optB88-vdW//rev-vdW-DF2 run on reaction Ru(cymene)(chd)* → Ru(cyclo[C(CH(CH3)2)CHCHC(CH2)CHCH])(chd)* + H* on Ru(0001) precovered with 5.7 NH per nm², 1.59 nm² cell, chd: 1,3-cyclohexadiene, cymene: p-cymene (remark: the same calculation in rev-vdW-DF2 missed its lab check on clean surfaces' barriers) finished: E_a from the adsorbed reactant = 0.94 eV
optB88-vdW//rev-vdW-DF2 run on surface reaction BH2Cl_ads → BHCl_ads + H_ads on single-crystal Mo(111) (remark: the same calculation in rev-vdW-DF2 missed its lab check; the barrier may be far too high, as the path may not begin at the reactant's lowest pose; a reactant or product has no intact minimum; further bonds break past the saddle) finished: E_a from the adsorbed reactant = 0.50 eV, transition-state energy relative to the gas-phase reactant = -2.00 eV